NiSeO4 in Cmcm, temperature: 300; Boltzmann equation in the hybrid HSE06; HSE06 mean relative line width of the phonon modes at 300 K from the Peierls-Boltzmann equation 1.91 %; ratio of coherences' conductivity κ_C to total lattice thermal conductivity at 300 K (Boltzmann equation, HSE06) 3.07 %
nickel sulfate (NiSO4) in Cmcm, no. 63, temperature: 300; Boltzmann equation in the hybrid HSE06; HSE06 mean relative line width of the phonon modes at 300 K from the Peierls-Boltzmann equation 1.57 %; ratio of coherences' conductivity κ_C to total lattice thermal conductivity at 300 K (Boltzmann equation, HSE06) 3.08 %
CuBC4N4 in P-43m; Boltzmann equation in the hybrid HSE06; HSE06 mean relative line width of the phonon modes at 300 K from the Peierls-Boltzmann equation 9.33 %
aluminum vanadium oxide AlV2O6 in P2_1, no. 4, temperature: 300; Boltzmann equation in the hybrid HSE06; HSE06 mean relative line width of the phonon modes at 300 K from the Peierls-Boltzmann equation 2.05 %; ratio of coherences' conductivity κ_C to total lattice thermal conductivity at 300 K (Boltzmann equation, HSE06) 9.89 %
gadolinium yttrium oxide Gd3YO6 in R-3, no. 148, temperature: 300; Boltzmann equation in the hybrid HSE06; HSE06 mean relative line width of the phonon modes at 300 K from the Peierls-Boltzmann equation 1.83 %; ratio of coherences' conductivity κ_C to total lattice thermal conductivity at 300 K (Boltzmann equation, HSE06) 4.09 %
intermetallic CuCd3 in P4_2/mnm, no. 136; Boltzmann equation in the hybrid HSE06; HSE06 mean relative line width of the phonon modes at 300 K from the Peierls-Boltzmann equation 9.57 %
silver chromium fluoride AgCrF6 in P-1, no. 2, temperature: 300; Boltzmann equation in the hybrid HSE06; HSE06 mean relative line width of the phonon modes at 300 K from the Peierls-Boltzmann equation 5.58 %; ratio of coherences' conductivity κ_C to total lattice thermal conductivity at 300 K (Boltzmann equation, HSE06) 15.38 %
lanthanum copper oxysulfide (LaCuOS) in P4/nmm, no. 129; Boltzmann equation in the hybrid HSE06; HSE06 mean relative line width of the phonon modes at 300 K from the Peierls-Boltzmann equation 8.19 %
LiCrP2O7 in C2, temperature: 300; Boltzmann equation in the hybrid HSE06; HSE06 mean relative line width of the phonon modes at 300 K from the Peierls-Boltzmann equation 5.03 %; ratio of coherences' conductivity κ_C to total lattice thermal conductivity at 300 K (Boltzmann equation, HSE06) 12.12 %
β-manganese pyrovanadate; Boltzmann equation in the hybrid HSE06; HSE06 mean relative line width of the phonon modes at 300 K from the Peierls-Boltzmann equation 10.36 %
Cr2TeO6 in P42/mnm, temperature: 300; Boltzmann equation in the hybrid HSE06; HSE06 mean relative line width of the phonon modes at 300 K from the Peierls-Boltzmann equation 0.50 %; ratio of coherences' conductivity κ_C to total lattice thermal conductivity at 300 K (Boltzmann equation, HSE06) 1.00 %
silver chromium diselenide (AgCrSe2) in R3m, no. 160; Boltzmann equation in the hybrid HSE06; HSE06 mean relative line width of the phonon modes at 300 K from the Peierls-Boltzmann equation 18.15 %
magnesium nickel oxide MgNi4O8 in R-3m, no. 166, temperature: 300; Boltzmann equation in the hybrid HSE06; HSE06 mean relative line width of the phonon modes at 300 K from the Peierls-Boltzmann equation 0.71 %; ratio of coherences' conductivity κ_C to total lattice thermal conductivity at 300 K (Boltzmann equation, HSE06) 1.11 %
tin telluride Sn5Te6 in C2/m, no. 12, temperature: 300; Boltzmann equation in the hybrid HSE06; HSE06 mean relative line width of the phonon modes at 300 K from the Peierls-Boltzmann equation 4.67 %
EuF2 in Fm-3m, temperature: 300; Boltzmann equation in the hybrid HSE06; HSE06 mean relative line width of the phonon modes at 300 K from the Peierls-Boltzmann equation 4.74 %; ratio of coherences' conductivity κ_C to total lattice thermal conductivity at 300 K (Boltzmann equation, HSE06) 4.03 %
copper metavanadate (CuV2O6) in P-1, no. 2, temperature: 300; Boltzmann equation in the hybrid HSE06; HSE06 mean relative line width of the phonon modes at 300 K from the Peierls-Boltzmann equation 3.15 %; ratio of coherences' conductivity κ_C to total lattice thermal conductivity at 300 K (Boltzmann equation, HSE06) 10.24 %